Au7Co (Fm-3m), on the lattice of Ir7Co; HLE17; density of states within about 0.2 eV of the Fermi energy 0.947 states/eV per atom; spin polarization near EF -72.48 %; highest spin moment of any atom 1.595 μB
C₁₄H₁₆N₂O₆ (P1̄), P = 2 GPa; DD-r²SCANH; calculated band gap 3.17 eV
ZrCoGe (P63/mmc); mBEEF; volume 15.2 Å³ per atom
Rb₂MoOCl₅ (I4mm), lattice fixed to that of Cs₂MoOCl₅; HSE06; highest spin moment of any atom 0.898 μB
Ru (elemental ruthenium); MS-PBEl (remark: doubtful); ⟨vF⟩ 6.709 10⁵ m/s
Ag₃PSe₄ (P4̄3m); MACE-MPA-0 (machine-learned potential); volume 26.0 Å³ per atom
La₄O₃ (I4/mmm); MACE-MPA-0 (machine-learned potential); volume 19.2 Å³ per atom
Ti2PtSe6 (C2/m), at 6 GPa; HSE06+D3(BJ); calculated band gap 0.00 eV
Ba₂Cu₂Cd₂Te₅ (P1); r²SCAN (remark: doubtful: it includes the strain energy of another functional's geometry); E − E(C2/m ordering) 40.18 meV atom⁻¹
PbGe₁₀C₃ (Imm2); PBEsol (remark: doubtful); density of states within about 0.4 eV of the Fermi energy 0.293 states/eV per atom
LiNbCoAl (P4₂/mmc); r²SCAN; net spin moment 0.16 μ_B/atom
ordered Mo₀.₅W₀.₅NbSe₄ (Pmm2); rVV10; calculated band gap 0.00 eV
In₄SiS₄ (Cc); PBEsol; volume 24.4 Å³ per atom
YPd (Cmcm); PBEsol; formation energy -0.89 eV per atom; vs observed: YPd (phase not stated): formation enthalpy -190 kJ/mol (298 K, high temperature calorimetry)
CH3Cl (P21/c); HSEsol; calculated Eg (direct) 6.757 eV; hole effective mass mh* harmonically averaged over directions 2.737 m₀
K₃MgZn₂As₃O₁₂ (C2); SevenNet-l3i5 (machine-learned potential); volume 18.0 Å³ per atom